Within DFT (r2SCAN), actinium plutonium nitride (AcPu2N4) (space group Fd-3m, No. 227) is found to have a μ_0M_s of 0.66 T and a spin polarisation P(EF) of 100 %.

Rb2CoPu3O12 (space group R-3m) was studied in DFT (r2SCAN), where its μ_0M_s equals 0.12 T.

Within r2SCAN+U, double perovskite La2CuIrO6 (space group P-1, No. 2) is found to have a μ_0M_s of 0.18 T and a spin polarisation P(EF) of -100 %.

uranium plutonium chloride (UPuCl6) (space group R-3, No. 148) was studied in r2SCAN+U, where its μ_0M_s equals 0.37 T.

intermetallic Sc9MgZr2 (space group P4/mmm, No. 123) was studied in DFT (r2SCAN), where its μ_0M_s equals 0.071 T and its spin polarisation P(EF) equals 26 %.

CoNb2O6 (space group Pbcn) was studied in r2SCAN+U, where its μ_0M_s equals 0.34 T.

magnesium cobalt manganese oxide (MgCoMn3O8) (space group C2/m, No. 12) was studied in r2SCAN+U, where its μ_0M_s equals 0.83 T.

Ba2AgPtO6 (space group I4/m) was studied in DFT (r2SCAN), where its μ_0M_s equals 0.24 T and its spin polarisation P(EF) equals -76 %.

Within r2SCAN+U+rVV10, C10H26Cu3N4O20 (space group P-1, No. 2) is found to have a μ_0M_s of 0.021 T.

rubidium lanthanum plutonium bromide (RbLaPuBr6) (space group P-31c, No. 163) was studied in r2SCAN+U, where its μ_0M_s equals 0.18 T.

Within r2SCAN+U, copper scandium chromium oxide (Cu2ScCrO4) (space group P-3m1, No. 164) is found to have a μ_0M_s of 0.37 T.

Within DFT (r2SCAN), RbPuO3(SeO3) (space group P1, No. 1) is found to have a μ_0M_s of 0.066 T.

CsPuSeF2 (space group Cmcm, No. 63) was studied in r2SCAN+rVV10, where its μ_0M_s equals 0.46 T and its spin polarisation P(EF) equals 100 %.

Within DFT (r2SCAN), intermetallic Nb3Fe8Al (space group P3m1, No. 156) is found to have a μ_0M_s of 1.17 T and a spin polarisation P(EF) of 29 %.

Within r2SCAN+U, CoFeCrO4 (space group Imma) is found to have a μ_0M_s of 0.16 T. As measured, CoFeCrO4 (spinel, Fd-3m) has a saturation moment per atom of 0.143 μB.

Within DFT (r2SCAN), intermetallic RhPt3 (space group P4/mmm, No. 123) is found to have a μ_0M_s of 0.39 T and a spin polarisation P(EF) of 15 %.

InV(BF4)F2 (space group P1, No. 1) was studied in r2SCAN+U+rVV10, where its μ_0M_s equals 0.25 T.

vanadium ruthenium germanide (V2Ru3Ge) (space group Cmmm, No. 65) was studied in DFT (r2SCAN), where its μ_0M_s equals 0.10 T and its spin polarisation P(EF) equals 72 %.

C15b CaMgNi4 was studied in DFT (r2SCAN), where its μ_0M_s equals 0.19 T and its spin polarisation P(EF) equals -46 %.

scandium chromium tantalum oxide (ScCrTaO6) (space group P42nm, No. 102) was studied in r2SCAN+U, where its μ_0M_s equals 0.23 T.

intermetallic Ti8Pt7Al15 (space group Imm2, No. 44) was studied in DFT (r2SCAN), where its μ_0M_s equals 0.023 T and its spin polarisation P(EF) equals 14 %.

CrVO2Br2 (space group Pmm2, No. 25) was studied in r2SCAN+U+rVV10, where its μ_0M_s equals 0.55 T.

Within r2SCAN+rVV10, intermetallic Ce4FeBi2 (space group I4/mmm, No. 139) is found to have a μ_0M_s of 0.20 T and a spin polarisation P(EF) of 43 %.

Within r2SCAN+rVV10, Sc2BiTe (space group R3m) is found to have a μ_0M_s of 0.070 T and a spin polarisation P(EF) of 7 %.

Within DFT (r2SCAN), intermetallic FeCo2Zn (space group P4/mmm, No. 123) is found to have a μ_0M_s of 1.55 T and a spin polarisation P(EF) of -35 %.

CsCl-type CoSi (space group Pm-3m, No. 221) was studied in DFT (r2SCAN), where its μ_0M_s equals 0.51 T and its spin polarisation P(EF) equals -41 %.

potassium uranium oxide (K4U3O10) (space group Cmmm, No. 65) was studied in r2SCAN+U, where its μ_0M_s equals 0.041 T.

Within r2SCAN+U+rVV10, C2H18MnN2O12S2 (space group P-1) is found to have a μ_0M_s of 0.19 T.

La2CuFeO6 (space group P21/c) was studied in r2SCAN+U, where its μ_0M_s equals 0.29 T.

Within DFT (r2SCAN), intermetallic Sc2Al (space group P63/mmc, No. 194) is found to have a μ_0M_s of 0.14 T and a spin polarisation P(EF) of 54 %.

CaRhO3 (space group Cmcm) was studied in DFT (r2SCAN), where its μ_0M_s equals 0.21 T and its spin polarisation P(EF) equals -100 %.

Ca3Fe2Ga2O10 (space group Pc) was studied in r2SCAN+U, where its μ_0M_s equals 0.44 T.